First-principles data

We ran LAK on r2SCAN geometries on a Ga atom (bonded to 5 O; 3.45 Å from the defect) at an O vacancy holding one H (charge -1; as H on metal; the missing O was bonded to 1 In, 2 Ga and 1 Zn; nearest metals Zn at 1.8 Å, Ga at 2.2 Å, Ga at 2.4 Å, In at 2.5 Å and Ga at 2.9 Å) in amorphous InGaZnO4 (remark: such values missed their lab check; a learned potential made the glass; it may ionize in a larger cell; metals trap two of the electrons, and in HSE06 such forms are almost never as stable as charge +1; includes a lasting rearrangement of the glass) and found that its quadrupole coupling C_Q of ⁷¹Ga is -21.1 MHz.